Calculated properties

Within r2SCAN, MnP-type palladium monosilicide in Pnma is found to have a S$_{11}$ at 0 K of 6.04 1/TPa, a S$_{22}$ at 0 K of 12.1 1/TPa, a S$_{33}$ at 0 K of 7.24 1/TPa, a S$_{12}$ at 0 K of -3.76 1/TPa, a S$_{13}$ at 0 K of -0.42 1/TPa and a S$_{23}$ at 0 K of -5.36 1/TPa.